Calculated properties

interstitial O solute at the 48.9° asymmetric Σ51 GB, (1 -4 0)/(-10 -2 7), in bcc Mo, 121 sites prescreened with a machine-learned potential, this one at rank 1 from the most stable, 0.81 solute atoms per square nanometre; r2SCAN (remark: not checked against measurements); segregation energy E_seg, referenced to the lowest-energy site in bulk Mo (negative means segregation is favorable) -2.91 eV